DFT results

Sc3AuAl2 [P4/mmm] by PET-OMat-S (machine-learned potential) => bulk modulus 81 GPa
cubic Ba₆MgPbO₂ (barium magnesium lead oxide) [Fm3̄m] by hybrid DFT (HSE06) => bulk modulus 32 GPa
tetragonal intermetallic RhCuNi₂Pd₂ [I4mm] by PET-OMat-S (machine-learned potential) => bulk modulus 172 GPa
FrRbK2BrCl3 [Pm] by PET-MAD-S 1.6 (machine-learned potential) => bulk modulus 15 GPa
Ta2NbCN2 [P3m1] by DFT-PBEsol => bulk modulus 333 GPa
cubic Sr₆AlGaO₂ (strontium aluminum gallium oxide) [Fm3̄m] by hybrid DFT (HSE06) => bulk modulus 42 GPa
triclinic AlInGa₆Te₄Se₄ [P1] by MACE-MPA-0+D3(BJ) (machine-learned potential) => bulk modulus 29 GPa
Zr4CoNi [Cmme] by MACE-MPA-0 (machine-learned potential) => bulk modulus 122 GPa
monoclinic MgZn₃S₂Te₂ [Pm] by SevenNet-0 (machine-learned potential) => bulk modulus 48 GPa
Ca2PoTe [P4/mmm] by PET-MAD-S 1.6 (machine-learned potential) => bulk modulus 39 GPa
tetragonal intermetallic Sr₂La₆LiMg₃ [I4mm] by PET-OMat-S (machine-learned potential) => bulk modulus 23 GPa
orthorhombic GaB₂P₃ [Imm2] by SevenNet-l3i5 (machine-learned potential) => bulk modulus 160 GPa
monoclinic Cs₂Cd₂OSe₂ [C2/m] by SevenNet-0+D3(BJ) (machine-learned potential) => bulk modulus 24 GPa
orthorhombic intermetallic Fe₃Co₅Pt [Imm2] by EAM (force field) => bulk modulus 168 GPa
SrPtAgGa2 [P4/nmm] by DFT-PBEsol => bulk modulus 86 GPa
tetragonal intermetallic La₂ScAg [P4mm] by PET-OMAD-S (machine-learned potential) => bulk modulus 39 GPa